Formula  System  Functional  Quadrupole coupling constant e²qQ/h of ⁷⁵As [MHz]  ∫(ρ↑ − ρ↓) dV over the atom's Voronoi cell [electrons]
zinc-blende gallium arsenide  substitutional vanadium impurity at the Ga site, charge -1, spin 3/2, about C3v symmetry, nucleus: As with 4 Ga at 2.44 to 2.45 Å, 6.08 Å from the atom with the most spin, mean of 3 alike  r²SCAN on HSE06 geometries  -7.05  0.001